Computed values

crystal, system, theory, remark, "Fermi level, counted upwards from the conduction band minimum, at which the ion takes two electrons and parts into a neutral O vacancy and a distant ion (charge +1) [eV]"
substitutional Cl on the O site in amorphous Ga-Zn-O (Ga:Zn = 5:1), "on a threefold-coordinated O site with Ga (1.81, 1.92 Å) and Zn (2.02 Å) neighbors in the pristine host", HSE06 (relaxed in HSE06), a learned potential made the glass; not checked against measurements; one site in one model, -0.18
Cl_O defect in melt-quenched amorphous InGaZnO4 (quench rate: 270 K/ps), "on a fourfold-coordinated O site with Zn (1.87, 1.98 Å) and In (2.08, 2.22 Å) neighbors in the defect-free host", r2SCAN, a learned potential made the glass; not checked against measurements; one site in one model; includes a lasting rearrangement of the glass, 0.78
F_O in amorphous In-Ga-Zn-O (In:Ga:Zn = 2:1:1), "on a threefold-coordinated O site with Ga (1.83, 1.84 Å) and Zn (2.03 Å) neighbors in the pristine host", HSE06, a learned potential made the glass; not checked against measurements; one site in one model, 0.56
substitutional F on the O site in amorphous In-Zn-O (In:Zn = 1:2), "O site with d(O–Zn) = 1.88 Å and d(O–In) = 2.03, 2.05 Å in the defect-free cell", HSE06, a learned potential made the glass; not checked against measurements; one site in one model, 0.38
Cl_O in amorphous In-Ga-Zn-O (In:Ga:Zn = 3:2:1), "O site, original bond lengths Ga–O 1.88 Å, Zn–O 1.98 Å, In–O 2.36 and 2.58 Å", HISS, a learned potential made the glass; not checked against measurements; one site in one model, 0.84
F_O in amorphous In-Ga-Zn-O (In:Ga:Zn = 10:1:1), mean across sites, HSE06 (relaxed in HSE06), "a learned potential made the glass; not checked against measurements; the sites that gave a value needn't be typical; some of the neutral vacancies are shallow in r2SCAN, and may ionise in a larger cell", 0.83
substitutional F on the O site in amorphous In-Zn-O (In:Zn = 1:3), "O site with initial bond lengths O–Zn = 1.93, 1.96, 2.19 Å and O–In = 2.17 Å", DD-PBE0, a learned potential made the glass; not checked against measurements; one site in one model, 0.72
F on O's site in amorphous In-Ga oxide (In:Ga = 1:5), "at an O site originally bonded to Ga at 1.87 Å, Ga at 1.89 Å, In at 2.13 Å", DD-PBE0, a learned potential made the glass; not checked against measurements; one site in one model, -0.05
substitutional Cl on the O site in amorphous Ga-Zn-O (Ga:Zn = 1:1), "on a threefold-coordinated O site with Ga (1.83, 1.88 Å) and Zn (1.99 Å) neighbors in the pristine host", DD-PBE0, a learned potential made the glass; not checked against measurements; one site in one model; includes a lasting rearrangement of the glass, -0.07
Cl_O in amorphous In-Ga-Zn-O (In:Ga:Zn = 1:4:1), "on a fourfold-coordinated O site with Ga (1.85, 1.90, 2.13 Å) and Zn (2.20 Å) neighbors in the pristine host", HSE06, a learned potential made the glass; not checked against measurements; one site in one model, 0.04
F_O in amorphous In-Ga-Zn-O (In:Ga:Zn = 2:1:2), "on a threefold-coordinated O site with Ga (1.82, 1.85 Å) and Zn (1.98 Å) neighbors in the pristine host", DD-PBE0, a learned potential made the glass; not checked against measurements; one site in one model, 0.47